* Ti₂NbVO₈ [Pmmm], +2% biaxial strain in the (100) plane: PBE DOS near EF (about ±0.4 eV) 0.392 states/eV per atom, spin polarization around the Fermi energy 61.75 %, maximum local spin moment 1.260 Bohr magnetons
* WMoP₂I₂ [Pmc2₁], -3% biaxial strain in the (010) plane: optB88-vdW DOS near EF (about ±0.4 eV) 0.604 states/eV per atom
* TiZnTe₄ [P2/m]: LDA DOS near EF (about ±0.4 eV) 0.534 states/eV per atom
* HfTi₂W₃N₆ [P3m1], -2% biaxial strain in the (0001) plane: PBEsol DOS near EF (about ±0.4 eV) 0.348 states/eV per atom, strain energy 17.38 meV atom⁻¹, direction-averaged in-plane stress σip (positive for tension) -14.50 GPa
* Nb3ZrO8 [I-42m], +0.75% biaxial strain in the (110) plane: PBE (remark: doubtful: the cells may differ in a second way, such as a distortion that only some of them made, so their differences needn't come from the stated change) DOS near EF (about ±0.4 eV) 0.678 states/eV per atom
* IrCo [R-3m], +2.4% uniaxial strain along [0001]: PBE DOS near EF (about ±0.4 eV) 1.282 states/eV per atom, maximum local spin moment 1.545 Bohr magnetons
* Pb₃Hg₂ZnTe₆ [P3m1], on the lattice of Cd3Hg2ZnTe6: PBE (remark: doubtful) DOS near EF (about ±0.4 eV) 0.131 states/eV per atom
* AsAl₃B₂N₆ [P3m1]: PBE (remark: doubtful) DOS near EF (about ±0.4 eV) 0.254 states/eV per atom